First-principles data

Calculations on the reaction OH(surface) + 1/2 Cl2(g) → Cl(surface) + 1/2 O2(g) + 1/2 H2(g) on hydroxylated wurtzite ZnO(0001) bearing 5.6 μ-OH per nm², after Cl replaced 3.7 OH per nm² (1.08 nm² cell) with rev-vdW-DF2//r2SCAN+rVV10 (remark: not checked against measurements; the polar slab has an unscreened field) yield an integral reaction energy at this coverage, averaged from zero coverage of 0.56 eV.
Calculations on the reaction NH3(g) → N(surface) + 3/2 H2(g) on initially bare Cu(111), after adsorbing 4.6 N per nm² (0.66 nm² cell) with RPBE//r2SCAN+rVV10 (remark: r2SCAN+rVV10 missed its lab check; a rebuilt layer, which a real surface needn't reach) yield an integral reaction energy at this coverage, averaged from zero coverage of 2.44 eV.
With RPBE//r2SCAN+rVV10, we obtain for the reaction HCl(g) → HCl(surface, split or whole) on initially bare m-HfO2(-111) after adsorption of 6.9 HCl/nm² (1.31 nm² cell) (remark: not checked against measurements; a rebuilt layer, which a real surface needn't reach) an integral reaction energy at this coverage, averaged from zero coverage of -0.65 eV and an average reaction energy from 5.3 per nm² to this coverage of 0.07 eV.
With r2SCAN+rVV10, we obtain for the reaction H(surface) + 1/2 Br2(g) → Br(surface) + 1/2 H2(g) on Si(111), with one H on each top Si atom, after replacing 7.8 H per nm² by Br (1.15 nm² cell) (remark: this method missed its lab check on metals) an integral reaction energy at this coverage, averaged from zero coverage of -1.37 eV.